Computed values

HSE06 on r2SCAN geometries predicts that a Zn atom (bonded to 4 O; 3.56 Å from the defect) at interstitial H (charge -1; as H on metal; nearest metals Ga at 1.5 Å, Ga at 2.5 Å, Ga at 2.6 Å, Zn at 3.2 Å and Ga at 3.4 Å) in amorphous InGaZnO₄ with a low mass density of 5.53 g cm⁻³ (remark: such values missed their lab check; a learned potential made the glass; usually not the lowest form at this charge; includes a lasting rearrangement of the glass) has a quadrupole coupling C_Q of ⁶⁷Zn of -19.7 MHz. HSE06-D3(BJ)//r2SCAN+rVV10 gives the etch step (*O)3Si(CH3) + HF(g) → (*O)2SiF(CH3) + *OH (HF breaking the Si-O back bond) on amorphous SiO₂ functionalized with Si-CH₃ at 4.1 groups per nm² (initial d(Si-O) = 1.62, 1.64, 1.67 Å and d(Si-C) = 1.85 Å at the reacting Si, 1.62 Å bond broken, cell area 1.45 nm²) (remark: r2SCAN+rVV10 missed its lab check on barriers; may include the release of crowding strain; one patch of a glass that a learned potential made; one site of one small amorphous model) an activation barrier (from the adsorbed state) of 1.20 eV, a transition-state energy (relative to the separated reactants) of 0.81 eV and a reverse barrier of 0.89 eV.